In2S3 (indium sulfide) (Cm), ultrathin sheet, thickness of 3 layers by HSE06+D3 → calculated smallest direct gap 2.267 eV; vs expt.: bulk In2S3 (β, I41/amd): smallest direct gap = 2.03 eV (300 K, optical)
Hf2ZrPd4Si4 (hafnium zirconium palladium silicide) (Immm) by HISS → calculated band gap 0.0 eV
ordered Hf0.75Ti0.25As (11-20) surface (P3m1), film 7.4 angstroms in thickness by r2SCAN → surface energy 1.5 J/m²
Cd2HgSTe2 (I-4m2), neutral Cd-on-Te antisite, 30-atom cell, from the pure elements by HSE06 (remark: doubtful: it includes the strain energy of another functional's geometry) → formation energy 2.6 eV
PtPd6Au2 intermetallic (C2/m) by HSE06 → density of states within about 0.4 eV of the Fermi level 1.002 states/eV per atom
RuCuO4 (ruthenium copper oxide) (Pnc2), Fe-on-Ru substitution, on 1 of 4 sublattice sites by HISS (remark: doubtful: the cells may be in different spin or electronic states, so their differences needn't come from the stated change) → net spin moment of the cell 2 μB
Cd3ZnSSe3 (Pm), Au-on-Cd substitution (site 1 of 3), on 1 of 12 sublattice sites by r2SCAN → lattice constant a 6.922 Å, lattice constant b 4.116 Å, lattice constant c 7.306 Å, mean distance from the doped site to its 4 nearest neighbours 2.579 Å, change in volume per atom -1.032 %
YPdAuZn5 (C2/m) by N12 (remark: doubtful: it includes the strain energy of another functional's geometry) → energy of mixing from YAu2Zn5 and YPd2Zn5 in the Immm structure -4.533 meV/atom
Ca4Ag3AuPb8 intermetallic (I-42m) by r2SCAN+SOC → density of states within about 0.4 eV of the Fermi level 0.450 states/eV per atom
CaRhP (calcium rhodium phosphide) (I4_1md), (1 1 0) surface plane, film 10.2 angstroms in thickness by r2SCAN → surface energy 1.1 J/m²
Sc6Sn2N (scandium tin nitride) (Fm-3m), (1 1 1) surface plane, film 15.4 angstroms in thickness by LDA (remark: doubtful: it includes the strain energy of another functional's geometry) → surface energy 1.3 J/m²
Ca2Ir3Si (calcium iridium silicide) (R-3m), neutral Ir antisite on the Si site, 24 atoms per supercell by r2SCAN → density of states within about 0.4 eV of the Fermi level 0.596 states/eV per atom
ScRuGa (P-62m), neutral Ga vacancy (next to 3 Ru and 6 Sc), 27-atom cell, from the pure elements by PET-OMAD-S (machine-learned potential) → formation energy 2.2 eV
Au6Ag2Zn3 intermetallic (C2/m), (1 0 0) surface plane, film 9.2 angstroms in thickness by PBEsol (remark: doubtful) → density of states within about 0.2 eV of the Fermi level 0.348 states/eV per atom
Mg3IrZn8 intermetallic (Cm), neutral C interstitial, 36 atoms per supercell by TM → density of states within about 0.4 eV of the Fermi level 0.248 states/eV per atom
LaYAgCu (F-43m), (110) surface, 12.7 Å film by MS-PBEl → work function 2.8 eV